First-principles data

Q: What does HSE06@PBE give for an ultrathin sheet of molybdenum ditelluride?
A: The electron affinity is 3.29 eV.

Q: What does LDA give for a sheet of GeBi2Te4 (remark: doubtful)?
A: The electron affinity is 4.95 eV.

Q: What does PBE+D3 give for an ultrathin sheet of indium sulfide?
A: The electron affinity is 5.72 eV.

Q: What does PBEsol give for an ultrathin sheet of germanium selenide (under an in-plane biaxial strain of -1%)?
A: The electron affinity is 3.39 eV.

Task: estimate the HSEsol result for an ultrathin sheet of MoWS4 (in-plane uniaxial ε = +4.5%, ⊥ shortest lattice translation, other dimensions kept constant).
Answer: electron affinity 4.42 eV

Task: estimate the HSE06 result for an ultrathin sheet of germanium diselenide.
Answer: electron affinity 5.54 eV

Task: estimate the WC result for an ultrathin sheet of Ge2SbScSe5 (under an in-plane biaxial strain of +1%) (remark: doubtful).
Answer: electron affinity 4.45 eV

Task: estimate the r2SCAN result for an ultrathin sheet of GST124 (remark: doubtful).
Answer: electron affinity 4.08 eV